We ran GGA-PBEsol on triclinic AlGaInSb3 (P1) (P1 ordered phase) (remark: doubtful: the cells may differ in a second way, such as a distortion that only some of them made, so their differences needn't come from the stated change) and found that its D(E) averaged from about 0.4 eV below to about 0.4 eV above E_F is 0.469 states/eV per atom and its energy relative to the ordered I4mm structure is 1.244 meV atom⁻¹.

We ran optB88-vdW on TiSn3S4Se4 (Pm) and found that its D(E) averaged from about 0.4 eV below to about 0.4 eV above E_F is 0.275 states/eV per atom.

We ran GGA-PBEsol on orthorhombic Al4Cu2NiRh (Amm2) and found that its D(E) averaged from about 0.4 eV below to about 0.4 eV above E_F is 0.302 states/eV per atom.

We ran DFT-LDA on monoclinic Ge3Mg2S6Zn (P2/m) and found that its D(E) averaged from about 0.4 eV below to about 0.4 eV above E_F is 0.057 states/eV per atom.

When monoclinic BaGa2GeZn (C2) is calculated with OFR2, the D(E) averaged from about 0.4 eV below to about 0.4 eV above E_F is 0.308 states/eV per atom.

We ran GGA-PBEsol on monoclinic As2CuSrZn (C2) and found that its D(E) averaged from about 0.4 eV below to about 0.4 eV above E_F is 0.331 states/eV per atom and its energy relative to the ordered I-4m2 structure is -0.188 meV atom⁻¹.

When trigonal SSe9Sn3W2 (P3m1) is calculated with MGGAC, the D(E) averaged from about 0.4 eV below to about 0.4 eV above E_F is 0.259 states/eV per atom.

When monoclinic Co2CuIr2PtSi6 (Pm) is calculated with DFT-LDA (remark: doubtful: the cells may differ in a second way, such as a distortion that only some of them made, so their differences needn't come from the stated change), the D(E) averaged from about 0.4 eV below to about 0.4 eV above E_F is 0.376 states/eV per atom.

When monoclinic Ag2Al9Cu4 (C2) is calculated with SCAN+rVV10, the D(E) averaged from about 0.4 eV below to about 0.4 eV above E_F is 0.299 states/eV per atom.

We ran OFR2 on orthorhombic Nb11Ta (Cmmm) (under 6 GPa) and found that its D(E) averaged from about 0.4 eV below to about 0.4 eV above E_F is 1.389 states/eV per atom.

When rhombohedral Ba4O12Ru3Ti (R-3m) is calculated with GGA-PBEsol, the D(E) averaged from about 0.4 eV below to about 0.4 eV above E_F is 0.450 states/eV per atom, the spin polarization P close to the Fermi level is -14.39 % and the largest local spin magnetic moment μ_spin is 0.762 μB.

We ran r²SCAN on tetragonal Au3Ni4 (I4/mmm) (ferromagnetic) and found that its D(E) averaged from about 0.4 eV below to about 0.4 eV above E_F is 0.836 states/eV per atom, its spin polarization P close to the Fermi level is -62.67 % and its largest local spin magnetic moment μ_spin is 0.752 μB.

We ran TM on Ti4CoNiAl5 (Pm) (-3% biaxial strain in the (010) plane, other dimensions held) and found that its D(E) averaged from about 0.4 eV below to about 0.4 eV above E_F is 0.567 states/eV per atom.

When Ti3TaC3 (Cmcm) is calculated with mBEEF, the D(E) averaged from about 0.4 eV below to about 0.4 eV above E_F is 0.348 states/eV per atom.

We ran GGA-PBEsol on rhombohedral BaCaIr3Rh (R-3m) and found that its D(E) averaged from about 0.4 eV below to about 0.4 eV above E_F is 1.081 states/eV per atom.

When Ir2AlInO8 (P-1) is calculated with GGA-PBEsol, the D(E) averaged from about 0.4 eV below to about 0.4 eV above E_F is 0.494 states/eV per atom.

We ran GGA-PBEsol on monoclinic Fe3Ir8 (C2/m) and found that its D(E) averaged from about 0.4 eV below to about 0.4 eV above E_F is 1.058 states/eV per atom, its spin polarization P close to the Fermi level is 1.11 %, its Hill shear modulus is 185.3 GPa, its E_Hill is 460.7 GPa, its largest local spin magnetic moment μ_spin is 2.342 μB and its ν_H is 0.243.

When trigonal PtS10Sn2V2 (P-3m1) is calculated with GGA-PBEsol (remark: doubtful: the average over energy may be far from the value at the Fermi level itself, and can even change the other way), the D(E) averaged from about 0.4 eV below to about 0.4 eV above E_F is 0.366 states/eV per atom.

We ran LDA (VWN) on trigonal Mo2Re2S7Se (P3m1) (under 1.5 GPa) and found that its D(E) averaged from about 0.4 eV below to about 0.4 eV above E_F is 0.520 states/eV per atom.

When Sr2CaIrS6 (P21/c) is calculated with r²SCAN+rVV10, the D(E) averaged from about 0.4 eV below to about 0.4 eV above E_F is 0.614 states/eV per atom.

When orthorhombic Si2W (Pnma) (biaxially strained by +0.8% in the (001) plane) is calculated with HSE, the D(E) averaged from about 0.4 eV below to about 0.4 eV above E_F is 0.067 states/eV per atom, the E_strain is 2.578 meV atom⁻¹ and the average in-plane normal stress (+ tensile, − compressive) is 3.645 GPa.

When SrBaHfVO6 (F-43m) (no spin) is calculated with WC, the D(E) averaged from about 0.4 eV below to about 0.4 eV above E_F is 0.406 states/eV per atom and the ΔE with respect to the FM-initialized state is 65.26 meV per V atom.

When trigonal Pt2Re2Se5Te3 (P3m1) is calculated with GAM, the D(E) averaged from about 0.4 eV below to about 0.4 eV above E_F is 0.643 states/eV per atom and the spin polarization P close to the Fermi level is 8.63 %.

When trigonal S2Se2Sn3Te2 (P-3m1) (P3m1 ordering, 17% unlike pairs) is calculated with r²SCAN+D3(BJ), the D(E) averaged from about 0.4 eV below to about 0.4 eV above E_F is 0.229 states/eV per atom and the energy difference ΔE with respect to the P3m1 arrangement having 33% dissimilar-atom pairs is -0.124 meV atom⁻¹.